zincblende GaAs in #216, Be–O complex (Be_Ga–O_As), charge 0, C3v symmetry, local vibrational mode: the 3rd highest of 3, shared by the defect's O and Be / PBEsol at r2SCAN's lattice / harmonic wavenumber (64-site cell, one k-point) 300 cm-1
(0001)-oriented β-Si3N4 with 6.0 NH2 and 6.0 NH surface species per nm², band of the symmetric N-H stretch of weakly hydrogen-bonded NH2 bonded to Si (6 modes per cell) at the reacting site before the step N-H* + HfBr4 → N-HfBr3* + HBr, 1.5 nm² cell / r2SCAN+rVV10 (remark: such values missed their lab check in r2SCAN+rVV10) / harmonic wavenumber (intensity-weighted mean) 3499 cm-1 / harmonic wavenumber with D in place of H 2529 cm-1
α-cristobalite SiO2(101) with 4.9 single silanols per nm², band of the O-H stretch of hydrogen-bonded OH bonded to Si (the higher in wavenumber of 2 such; one mode per cell) at the reacting site after the step O-H* + SiMe3(OEt) → O-SiMe2(OEt)* + CH4, 1.6 nm² cell / GGA-PBEsol (remark: such values missed their lab check in r2SCAN+rVV10; the product may have lower forms) / harmonic wavenumber 3415 cm-1
θ-TaN(0001), with a full layer of NH in the places of the next N, band of the bend of NH bonded to three Ta (the highest in wavenumber of 3 such; 3 modes per cell), 0.9 nm² cell / rev-vdW-DF2 (remark: such values missed their lab check in r2SCAN+rVV10; an idealized termination) / harmonic wavenumber (intensity-weighted mean) 770 cm-1
wurtzite AlN in #186, Hf–H complex (Hf_Al–H_i), charge -1, C1 symmetry, local vibrational mode: the 2nd highest of 3 / PBEsol at r2SCAN's lattice / harmonic wavenumber 1459 cm-1
fluorinated monoclinic HfO2(-111), with 18.3 F per nm², band of the Hf-F stretch of F bonded to three Hf (mixed with the skeletal bend at Hf bonded to four F and three O; skeletal bend at Hf bonded to five F and three O; 3 modes per cell), 1.3 nm² cell / GGA-PBEsol (remark: such values missed their lab check in r2SCAN+rVV10; less sure, as it couples to atoms that were held) / harmonic wavenumber (intensity-weighted mean) 341 cm-1
OH-terminated α-Al2O3(0001) with 15.3 bridging OH nm⁻², band of the O-H stretch of hydrogen-bonded OH bonded to two Al (the higher in wavenumber of 2 such; one mode per cell) at the reacting site before the step O-H* + O-Hf(OH)3* → (O)2Hf(OH)2* + H2O (earlier: HfCl4 binds at O-H and loses Cl as HCl, then H2O replaces the grafted group's Cl with OH, releasing HCl (three times)), 1.4 nm² cell / r2SCAN+rVV10 (remark: such values missed their lab check in r2SCAN+rVV10) / harmonic wavenumber 3676 cm-1 / harmonic wavenumber with D in place of H 2678 cm-1
amorphous InGaZnO4 surface model (OH coverage = 6.9 nm⁻²), loss peak (mostly the umbrella of CH3 bonded to Al) in the infrared difference spectrum (after less before, reacting groups only, field normal to the surface, 20 cm-1 line width) of the step O-AlMe(OiPr)* + H2O → O-Al(OH)(OiPr)* + CH4 (earlier: AlMe2(OiPr) monomer binds at O-H and loses Me as CH4), 1.2 nm² cell / r2SCAN+rVV10 (remark: such values missed their lab check in r2SCAN+rVV10; one small patch, and a learned potential made the glass; the product may have lower forms) / harmonic wavenumber 1213 cm-1
zinc-blende GaSb in F-43m, vacancy of Sb next to interstitial H, charge +2, C3v symmetry, local vibrational mode: the 2nd highest of 2, a bend or wag of H across its bond to Ga, 2-fold degenerate / r²SCAN / harmonic wavenumber 492 cm-1 / harmonic wavenumber (64-site cell, one k-point) 485 cm-1 / harmonic wavenumber (D in place of the defect's H) 352 cm-1
diamond cubic Si in Fd-3m, interstitial Na, charge +1, Td symmetry, local vibrational mode: the only one, mostly of atoms other than the defect's Na, 3-fold degenerate / RPBE at r2SCAN's lattice (remark: may depend on the cell's size and k-points) / harmonic wavenumber 525 cm-1
bare Al(111), band of the Mo-O stretch of O bonded to Al and Mo (one mode per cell) at the reacting site after the step MoO2Cl2 → MoOCl2* + O*, 1.1 nm² cell / GGA-PBEsol (remark: such values missed their lab check in r2SCAN+rVV10; the product may have lower forms) / harmonic wavenumber 701 cm-1
wurtzite GaN, Ge–F complex (Ge_Ga–F_i), charge 0, Cs symmetry, local vibrational mode: the 3rd highest of 8 found about its light atoms, mostly of atoms other than the defect's F / PBEsol at r2SCAN's lattice (remark: further local modes may be missing) / harmonic wavenumber 766 cm-1
tungstenite (WS2) in #194, C–C complex (C_S–C_S), 2H polytype, at the measured lattice, charge -2, D3h symmetry, local vibrational mode: the highest of 5, shared by the defect's C and C, 2-fold degenerate / RPBE / harmonic wavenumber 711 cm-1
baddeleyite (ZrO2), Ga–N complex (Ga_Zr–N_O), charge +3, at a 3-fold site of O, C1 symmetry, local vibrational mode: the highest of 2, mainly a stretch of O-N / RPBE at r2SCAN's lattice (remark: its lab check passed, but had no case like this) / harmonic wavenumber 1198 cm-1
pristine Ru(0001), band of the skeletal bend at N bonded to two C and two Ru (mixed with the rock of CH3 bonded to N; symmetric Ru-N stretch of N bonded to two C and two Ru; the highest in wavenumber of 3 such; one mode per cell) at the reacting site before the step NMe2* → NMe* + CH3* (earlier: NMe2 is adsorbed alone), 1.0 nm² cell / r2SCAN+rVV10 (remark: such values missed their lab check in r2SCAN+rVV10) / harmonic wavenumber 516 cm-1 / harmonic wavenumber with D in place of H 439 cm-1
(2×1)-reconstructed Ge(100) surface with each dimer capped by one SH and one H and all SH on the same side of the row, band of the antisymmetric Hf-N stretch of N bonded to two C and Hf (mixed with the rock of CH3 bonded to N; symmetric N-C stretch of CH3 bonded to N; one mode per cell) at the reacting site after the step S-H* + Hf(NMe2)4 → S-Hf(NMe2)3* + HNMe2, 1.3 nm² cell / rev-vdW-DF2 (remark: the product may have lower forms) / harmonic wavenumber 533 cm-1
zincblende InP, Be–Mg complex (Be_In–Mg_In), charge 0, Cs symmetry, local vibrational mode: the 2nd highest of 11 found about its light atoms / r²SCAN (remark: the defect has a further local mode, which wasn't calculated; further local modes may be missing) / harmonic wavenumber 538 cm-1 / harmonic wavenumber (64-site cell, one k-point) 537 cm-1
α-SnO, vacancy–H complex (V_O–H_i), charge +1, Cs but nearly D2d symmetry, local vibrational mode: the highest of 3 / PBEsol at r2SCAN's lattice (remark: the H fills the vacancy) / harmonic wavenumber (72-site cell, one k-point) 833 cm-1
pristine Au(111), band of the rock of CH3 bonded to N (the 3rd highest in wavenumber of 4 such; one mode per cell) at the reacting site after the step SiMe3(NMe2) → SiMe3* + NMe2*, 1.2 nm² cell / GGA-PBEsol (remark: such values missed their lab check in r2SCAN+rVV10; the real surface's full reconstruction is left out; the product may have lower forms) / harmonic wavenumber 1039 cm-1
pristine W(110), band of the W-C stretch of CH bonded to two C and W (mixed with the symmetric W-C stretch of CH bonded to two C and two W; C-C stretch of CH bonded to two C and W; the lower in wavenumber of 2 such; one mode per cell) at the reacting site after the step RuCp2 → Ru(C5H5)* + C5H5*, 1.1 nm² cell / rev-vdW-DF2 (remark: such values missed their lab check in r2SCAN+rVV10; the product may have lower forms) / harmonic wavenumber 340 cm-1
2H-WSe2 in P63/mmc, O on Se's site next to Ta on W's site, 2H polytype, at the measured lattice, charge -1, Cs symmetry, local vibrational mode: the 2nd highest of 4 / RPBE / harmonic wavenumber 471 cm-1
pristine Mo(110), band of the Si-H stretch of SiH bonded to three Mo (2 modes per cell) at the reacting site after the step Si2H6 → SiH3* + SiH3*, 1.1 nm² cell / r2SCAN+rVV10 (remark: such values missed their lab check in r2SCAN+rVV10; the product may have lower forms) / harmonic wavenumber (intensity-weighted mean) 2194 cm-1 / anharmonic wavenumber (Morse estimate) 2112 cm-1 / harmonic wavenumber with D in place of H 1580 cm-1